Computed values

According to r2SCAN, NbRh₅Si (space group P4/mmm, no. 123) has an Im ε_inter at ħω = 3 eV of 29 and an Im ε_inter at ħω = 5 eV of 8.4.
According to r²SCAN+rVV10, Rb3Sc2US6 (space group C2/m) has an absolute local spin moment on U including SOC of 2.33 Bohr magnetons and a net spin moment with SOC of 2.86 μB per formula unit.
At the r2SCAN level, Sc₃Hf₂ZrN₆ (space group C2/m, no. 12) shows an Im ε_inter at ħω = 3 eV of 1.8 and an Im ε_inter at ħω = 5 eV of 5.1.
According to r2SCAN, HfFeZn₁₁ (space group C2/m, no. 12) has a magnetization M of 0.00 Bohr magnetons per atom.